Formula; Space group; Theory; Result
CaLaY2S4; P2/m; DFT-r2SCAN; "average Bader charge of Ca 1.44 e; average Bader charge of La 1.53 e; average Bader charge of Y 1.79 e; average Bader charge of S -1.64 e"
Fe3Co5; #5; DFT-r2SCAN; "average Bader charge of Fe 0.22 e; average Bader charge of Co -0.13 e"
SrHfF6; Cmme; DFT-r2SCAN; "average Bader charge of Sr 1.76 e; average Bader charge of Hf 2.93 e; average Bader charge of F -0.78 e"
Sc2Ti3Ga4; #14; DFT-r2SCAN; "average Bader charge of Sc 1.51 e; average Bader charge of Ti 1.15 e; average Bader charge of Ga -1.61 e"
yttrium carbodiimide; #167; DFT-r2SCAN; "average Bader charge of Y 2.25 e; average Bader charge of C 1.82 e; average Bader charge of N -1.66 e"
K2TiF8; #12; DFT-r2SCAN; "average Bader charge of K 0.92 e; average Bader charge of Ti 2.53 e; average Bader charge of F -0.55 e"
La6InAl; P4/mmm; DFT-r2SCAN; "average Bader charge of La 0.55 e; average Bader charge of In -1.70 e; average Bader charge of Al -1.62 e"
CsBaCoF6; #74; r2SCAN+U; "average Bader charge of Cs 0.94 e; average Bader charge of Ba 1.73 e; average Bader charge of Co 1.98 e; average Bader charge of F -0.77 e"
LaCeAl2O6; #155; r2SCAN+U; "average Bader charge of La 2.15 e; average Bader charge of Ce 2.14 e; average Bader charge of Al 2.59 e; average Bader charge of O -1.58 e"
YZr3Zn8; #156; DFT-r2SCAN; "average Bader charge of Y 1.44 e; average Bader charge of Zr 1.06 e; average Bader charge of Zn -0.58 e"
AgGa(SeO4)2; #147; DFT-r2SCAN; "average Bader charge of Ag 0.77 e; average Bader charge of Ga 2.12 e; average Bader charge of Se 3.00 e; average Bader charge of O -1.11 e"
SrScInCl6; #163; r2SCAN+rVV10; "average Bader charge of Sr 1.64 e; average Bader charge of Sc 2.02 e; average Bader charge of In 0.85 e; average Bader charge of Cl -0.75 e"
KBaMnBr5; #15; r2SCAN+U+rVV10; "average Bader charge of K 0.87 e; average Bader charge of Ba 1.57 e; average Bader charge of Mn 1.32 e; average Bader charge of Br -0.75 e"
C12H17FN2O3; #2; r2SCAN+rVV10; "average Bader charge of C 0.50 e; average Bader charge of H 0.05 e; average Bader charge of O -1.21 e; average Bader charge of N -1.29 e; average Bader charge of F -0.67 e"
Rb2KAl3F12; #166; DFT-r2SCAN; "average Bader charge of Rb 0.93 e; average Bader charge of K 0.90 e; average Bader charge of Al 2.64 e; average Bader charge of F -0.89 e"
Li4RuSbO6; #5; DFT-r2SCAN; "average Bader charge of Li 0.91 e; average Bader charge of Ru 1.45 e; average Bader charge of Sb 2.95 e; average Bader charge of O -1.34 e"
Bi6ZrO8(PO4)2; #5; DFT-r2SCAN; "average Bader charge of Bi 1.99 e; average Bader charge of Zr 2.71 e; average Bader charge of P 3.86 e; average Bader charge of O -1.40 e"
SrLaCuTeSe2; #63; r2SCAN+rVV10; "average Bader charge of Sr 1.52 e; average Bader charge of La 1.79 e; average Bader charge of Cu 0.20 e; average Bader charge of Te -1.08 e; average Bader charge of Se -1.21 e"
FeRhIr3B3; #47; DFT-r2SCAN; "average Bader charge of Fe 0.69 e; average Bader charge of Rh -0.38 e; average Bader charge of Ir -0.35 e; average Bader charge of B 0.25 e"
MnPd12Pt3; #123; DFT-r2SCAN; "average Bader charge of Mn 0.97 e; average Bader charge of Pd -0.02 e; average Bader charge of Pt -0.23 e"
Hf2FePtBi2; #122; DFT-r2SCAN; "average Bader charge of Hf 1.57 e; average Bader charge of Fe -0.87 e; average Bader charge of Pt -1.68 e; average Bader charge of Bi -0.29 e"
Y2Fe3Ir; #194; DFT-r2SCAN; "average Bader charge of Y 1.51 e; average Bader charge of Fe -0.35 e; average Bader charge of Ir -1.98 e"
YNb2O5N; #1; DFT-r2SCAN; "average Bader charge of Y 2.28 e; average Bader charge of Nb 2.75 e; average Bader charge of O -1.26 e; average Bader charge of N -1.48 e"
Ca3AgZn3; C2/m; DFT-r2SCAN; "average Bader charge of Ca 1.33 e; average Bader charge of Ag -1.00 e; average Bader charge of Zn -1.00 e"